Computed values

Crystal & Space group & Case & Functional & Remark & Result \\
\hline
B2 AlIr & - & - & vdW-DF-cx & doubtful & density of states within about 0.2 eV of the Fermi level 0.278 states/eV per atom; mean Fermi velocity 4.480 10⁵ m/s \\
AuCu3Mg2 & R-3m & +1.5% (0001) biaxial strain, out-of-plane dimension fixed & PBE+D3 & - & density of states within about 0.2 eV of the Fermi level 0.431 states/eV per atom \\
A7 Sb & - & P = 4.5 GPa & revTPSS & doubtful & density of states within about 0.2 eV of the Fermi level 0.160 states/eV per atom \\
Ni3V & I4/mmm & constrained to the VPd3 lattice & DFT-r2SCAN & doubtful & density of states within about 0.2 eV of the Fermi level 1.318 states/eV per atom; mean Fermi velocity 2.110 10⁵ m/s; spin polarisation near the Fermi level 69.63 %; largest spin moment on one atom 1.859 μB \\
Mn6O2PtRu & P4/mmm & - & revTPSS & - & density of states within about 0.2 eV of the Fermi level 0.701 states/eV per atom; spin polarisation near the Fermi level 23.17 %; largest spin moment on one atom 3.358 μB \\
TiW2N3 & I4/mmm & on the lattice of ZrW2N3 & DFT-PBE & - & density of states within about 0.2 eV of the Fermi level 0.593 states/eV per atom \\
C2NbTi & R-3m & shear strain of +1.8% between the [1-100] and [11-20] directions & DFT-r2SCAN & - & density of states within about 0.2 eV of the Fermi level 0.302 states/eV per atom; mean Fermi velocity 6.462 10⁵ m/s; energy relative to the unstrained cell 2.370 meV/atom; shear stress 3.911 GPa \\
Ti5Al2C3 & R-3m & +2% biaxial strain in the (0001) plane & DFT (LDA) & - & density of states within about 0.2 eV of the Fermi level 0.307 states/eV per atom; energy relative to the unstrained cell 12.25 meV/atom; mean in-plane stress, positive in tension 7.578 GPa \\